Pd<sub>2</sub>Bi (#63)
functional: DFT-r2SCAN
interband imaginary permittivity ε″ at 0.5 eV: 68
interband imaginary permittivity ε″ at 0.75 eV: 43
interband imaginary permittivity ε″ at 1 eV: 33
interband imaginary permittivity ε″ at 1.25 eV: 29
interband imaginary permittivity ε″ at 1.5 eV: 28
interband imaginary permittivity ε″ at 2 eV: 24

BaRu<sub>4</sub>Si<sub>4</sub> (#86)
functional: DFT-r2SCAN
interband imaginary permittivity ε″ at 3 eV: 12
interband imaginary permittivity ε″ at 5 eV: 9.4

LiAcAgGe<sub>2</sub> (#119)
functional: DFT-r2SCAN
interband imaginary permittivity ε″ at 3 eV: 13
interband imaginary permittivity ε″ at 5 eV: 10

RuPtGaAl (#216)
functional: DFT-r2SCAN
mean Bader charge on ruthenium atoms: -1.10 e
mean Bader charge on platinum atoms: -1.80 e
mean Bader charge on gallium atoms: 0.74 e
mean Bader charge on aluminum atoms: 2.16 e

Ba<sub>2</sub>BiRuO<sub>6</sub> (#194)
functional: DFT-HSE06
theoretical smallest valence-to-conduction band separation at the same k-point: 0.87 eV

Ca2Pt4SnSi3 (P-4m2)
functional: DFT-r2SCAN
ω<sub>p</sub>: 4.74 eV
rms Fermi velocity ⟨v_F²⟩^(1/2): 6.53 ×10⁵ m/s
ρ<sub>0λ</sub> product: 14.7 ×10⁻¹⁶ Ω m²
smallest principal plasma frequency: 2.16 eV
ω<sub>p</sub>,max: 5.60 eV
ρλ along the most favorable axis: 10.5 ×10⁻¹⁶ Ω m²

Y<sub>3</sub>Mg<sub>3</sub>CuAgZn (#174)
functional: DFT-r2SCAN
distance between the nearest magnesium and copper atoms: 2.73 angstrom
distance between the nearest magnesium and zinc atoms: 2.93 angstrom
distance between the nearest magnesium and silver atoms: 2.94 angstrom
distance between the nearest yttrium and zinc atoms: 3.06 angstrom

Cs3TeO4F (P-43m)
functional: DFT-HSE06
theoretical electronic band gap: 5.1 eV